Computed values

SrTl2 (P6_3/mmc, No. 194), r2SCAN structure by r²SCAN + Boltzmann transport with a constant mean free path (remark: not checked against measurements) → transverse orbital magnetoresistance Δρ/ρ (averaged over three axes, with field times mean free path at 100 T nm) 4.6 %, transverse orbital magnetoresistance Δρ/ρ (averaged over three axes, with field times mean free path at 1000 T nm) 140 %, longitudinal orbital magnetoresistance Δρ/ρ (averaged over three axes, with field times mean free path at 100 T nm) 2.0 %, longitudinal orbital magnetoresistance Δρ/ρ (averaged over three axes, with field times mean free path at 1000 T nm) 25 %
LaCuPb (P6_3/mmc, No. 194), r2SCAN structure by r²SCAN with spin–orbit coupling + Boltzmann transport with a constant mean free path (remark: not checked against measurements) → transverse orbital magnetoresistance Δρ/ρ (averaged over three axes, with field times mean free path at 100 T nm) 1.5 %, transverse orbital magnetoresistance Δρ/ρ (averaged over three axes, with field times mean free path at 1000 T nm) 77 %, longitudinal orbital magnetoresistance Δρ/ρ (averaged over three axes, with field times mean free path at 100 T nm) 0.32 %, longitudinal orbital magnetoresistance Δρ/ρ (averaged over three axes, with field times mean free path at 1000 T nm) 9.0 %
CaAuGa (Pnma, No. 62), r2SCAN structure, axes b < a < c by LAK + Boltzmann transport with a constant mean free path (remark: not checked against measurements) → transverse orbital magnetoresistance Δρ/ρ (averaged over three axes, with field times mean free path at 100 T nm) 2.6 %, transverse orbital magnetoresistance Δρ/ρ (averaged over three axes, with field times mean free path at 1000 T nm) 48 %, longitudinal orbital magnetoresistance Δρ/ρ (averaged over three axes, with field times mean free path at 100 T nm) 1.2 %, longitudinal orbital magnetoresistance Δρ/ρ (averaged over three axes, with field times mean free path at 1000 T nm) 21 %
rutile-type osmium dioxide, r2SCAN structure by r²SCAN with spin–orbit coupling + Boltzmann transport with a constant mean free path (remark: not checked against measurements) → transverse orbital magnetoresistance Δρ/ρ (averaged over three axes, with field times mean free path at 100 T nm) 0.66 %, transverse orbital magnetoresistance Δρ/ρ (averaged over three axes, with field times mean free path at 1000 T nm) 25 %, longitudinal orbital magnetoresistance Δρ/ρ (averaged over three axes, with field times mean free path at 100 T nm) 0.33 %, longitudinal orbital magnetoresistance Δρ/ρ (averaged over three axes, with field times mean free path at 1000 T nm) 8.5 %
YPd2In (Fm-3m, No. 225), r2SCAN structure by r²SCAN + Boltzmann transport with a constant mean free path (remark: not checked against measurements; the lattice has imaginary phonons at 295 K in one or more functionals) → transverse orbital magnetoresistance Δρ/ρ (averaged over three axes, with field times mean free path at 100 T nm) 1.2 %, transverse orbital magnetoresistance Δρ/ρ (averaged over three axes, with field times mean free path at 1000 T nm) 34 %, longitudinal orbital magnetoresistance Δρ/ρ (averaged over three axes, with field times mean free path at 100 T nm) 0.53 %, longitudinal orbital magnetoresistance Δρ/ρ (averaged over three axes, with field times mean free path at 1000 T nm) 12 %
LaNiSb (P6_3/mmc, No. 194), r2SCAN structure by LAK + Boltzmann transport with a constant mean free path (remark: not checked against measurements) → transverse orbital magnetoresistance Δρ/ρ (averaged over three axes, with field times mean free path at 100 T nm) 1.4 %, transverse orbital magnetoresistance Δρ/ρ (averaged over three axes, with field times mean free path at 1000 T nm) 49 %, longitudinal orbital magnetoresistance Δρ/ρ (averaged over three axes, with field times mean free path at 100 T nm) 0.053 %, longitudinal orbital magnetoresistance Δρ/ρ (averaged over three axes, with field times mean free path at 1000 T nm) 0.94 %
ZrTi2H4 (Fd-3m, No. 227), r2SCAN structure by HSE06 + Boltzmann transport with a constant mean free path (remark: not checked against measurements; its Fermi surface is small, so slight doping could change this greatly; this method found a gap on its coarse mesh, which may be false) → transverse orbital magnetoresistance Δρ/ρ (averaged over three axes, with field times mean free path at 100 T nm) 37 %, transverse orbital magnetoresistance Δρ/ρ (averaged over three axes, with field times mean free path at 1000 T nm) 960 %, longitudinal orbital magnetoresistance Δρ/ρ (averaged over three axes, with field times mean free path at 100 T nm) 16 %, longitudinal orbital magnetoresistance Δρ/ρ (averaged over three axes, with field times mean free path at 1000 T nm) 88 %
NiAs-type IrSb, r2SCAN structure by r²SCAN + Boltzmann transport with a constant mean free path (remark: not checked against measurements; the lattice has imaginary phonons at 295 K in one or more functionals) → transverse orbital magnetoresistance Δρ/ρ (averaged over three axes, with field times mean free path at 100 T nm) 0.60 %, transverse orbital magnetoresistance Δρ/ρ (averaged over three axes, with field times mean free path at 1000 T nm) 20 %, longitudinal orbital magnetoresistance Δρ/ρ (averaged over three axes, with field times mean free path at 100 T nm) 0.15 %, longitudinal orbital magnetoresistance Δρ/ρ (averaged over three axes, with field times mean free path at 1000 T nm) 4.7 %
IrCuB (Fdd2), r2SCAN structure, axes c < a < b by PBEsol + Boltzmann transport with a constant mean free path (remark: not checked against measurements) → transverse orbital magnetoresistance Δρ/ρ (averaged over three axes, with field times mean free path at 100 T nm) 2.6 %, transverse orbital magnetoresistance Δρ/ρ (averaged over three axes, with field times mean free path at 1000 T nm) 69 %, longitudinal orbital magnetoresistance Δρ/ρ (averaged over three axes, with field times mean free path at 100 T nm) 1.2 %, longitudinal orbital magnetoresistance Δρ/ρ (averaged over three axes, with field times mean free path at 1000 T nm) 21 %
1H-CaAlSi (P-6m2, No. 187), r2SCAN structure by HSE06 + Boltzmann transport with a constant mean free path (remark: not checked against measurements) → transverse orbital magnetoresistance Δρ/ρ (averaged over three axes, with field times mean free path at 100 T nm) 0.42 %, transverse orbital magnetoresistance Δρ/ρ (averaged over three axes, with field times mean free path at 1000 T nm) 19 %, longitudinal orbital magnetoresistance Δρ/ρ (averaged over three axes, with field times mean free path at 100 T nm) 0.22 %, longitudinal orbital magnetoresistance Δρ/ρ (averaged over three axes, with field times mean free path at 1000 T nm) 12 %
AuTlSb (Pna2_1, No. 33), r2SCAN structure, axes c < a < b by HSE06 + Boltzmann transport with a constant mean free path (remark: not checked against measurements; without dispersion, so weakly bound layers or chains may lie too far apart) → transverse orbital magnetoresistance Δρ/ρ (averaged over three axes, with field times mean free path at 100 T nm) 4.3 %, transverse orbital magnetoresistance Δρ/ρ (averaged over three axes, with field times mean free path at 1000 T nm) 130 %, longitudinal orbital magnetoresistance Δρ/ρ (averaged over three axes, with field times mean free path at 100 T nm) 1.5 %, longitudinal orbital magnetoresistance Δρ/ρ (averaged over three axes, with field times mean free path at 1000 T nm) 13 %
orthorhombic copper germanium selenide, r2SCAN structure, axes a < c < b by r²SCAN with spin–orbit coupling + Boltzmann transport with a constant mean free path (remark: not checked against measurements; it has a gap, or nearly one, in some functional, so may be no metal) → transverse orbital magnetoresistance Δρ/ρ (averaged over three axes, with field times mean free path at 100 T nm) 2.3 %, transverse orbital magnetoresistance Δρ/ρ (averaged over three axes, with field times mean free path at 1000 T nm) 93 %, longitudinal orbital magnetoresistance Δρ/ρ (averaged over three axes, with field times mean free path at 100 T nm) 0.64 %, longitudinal orbital magnetoresistance Δρ/ρ (averaged over three axes, with field times mean free path at 1000 T nm) 9.8 %